Crystal  Symmetry  Theory  Remark  Pugh ratio (K/G)  Longitudinal wave speed cL [km s⁻¹]  Speed of sound (transverse waves) [km s⁻¹]  Mean sound velocity vm [km s⁻¹]  T_Debye [K]  Minimal lattice thermal conductivity (k_min) [W m⁻¹ K⁻¹]  experiment
Tm5S7  C2/m  DFT (r2SCAN)  metallic, and in good metals electrons carry most of the heat  1.95  4.67  2.58  2.87  307  0.70  -
BaRu₄Sb₁₂  Im3̄  DFT (r2SCAN)  metallic, and in good metals electrons carry most of the heat  1.75  4.67  2.66  2.96  304  0.66  -
CaPdSb  Pnma  DFT (r2SCAN)  metallic, and in good metals electrons carry most of the heat  2.18  4.34  2.32  2.59  272  0.62  -
Ni₈Sn  I4/mmm  DFT (r2SCAN)  metallic, and in good metals electrons carry most of the heat  2.33  5.71  2.98  3.33  440  1.3  -
Au₂O(TeO₃)₂  Pba2  r²SCAN+rVV10  -  2.16  3.00  1.61  1.79  218  0.58  -
Zr₃GaC₂  P6₃/mmc  DFT (r2SCAN)  metallic, and in good metals electrons carry most of the heat  1.38  6.87  4.17  4.60  547  1.3  -
Sr₂SnS₃F₂  Pnma  DFT (r2SCAN)  -  1.75  4.59  2.61  2.91  313  0.72  -
ordered Sn₀.₂₅Ge₀.₂₅Si₀.₅  I4̄2d  DFT (r2SCAN)  -  1.41  5.76  3.47  3.84  396  0.85  -
KNaSmTaO₅  P4/nmm  DFT (r2SCAN)  -  2.03  4.92  2.69  2.99  363  0.95  -
BaMn2Al9  P6/mmm  DFT (r2SCAN)  metallic, and in good metals electrons carry most of the heat  1.32  6.32  3.88  4.28  480  1.1  -
In  Fddd  DFT (r2SCAN)  metallic, and in good metals electrons carry most of the heat  6.39  2.64  0.95  1.08  108  0.29  In (I4/mmm): transverse speed of sound 0.91 km/s; In (tetragonal, I4/mmm): longitudinal speed of sound 2460 m/s (293 K), Debye temperature 109 K
ordered ScAs₀.₈P₀.₂  I4/m  DFT (r2SCAN)  metallic, and in good metals electrons carry most of the heat  1.51  6.22  3.69  4.09  447  1.0  -